First-principles data

Formula, Case, Method, Remark, Isotropic ¹⁷O hyperfine coupling [MHz], Principal ¹⁷O hyperfine value (smallest in size) [MHz], Principal ¹⁷O hyperfine value (middle in size) [MHz], Principal ¹⁷O hyperfine value (largest in size) [MHz]
low-density a-InGaZnO4 model with ρ = 4.75 g·cm⁻³, "O atom (neighbours Ga at 1.84 Å (which has 4 O), Zn at 1.88 Å (3 O), In at 2.12 Å (5 O); 2.65 Å from the defect) at interstitial H (charge 0; as H on metal; nearest metals Zn at 1.6 Å, Ga at 3.5 Å, Ga at 4.1 Å, Ga at 4.2 Å and In at 4.4 Å)", LAK on r2SCAN geometries, a learned potential made the glass; this form is never the stable one in HSE06, -49.0, -21.0, -22.0, -105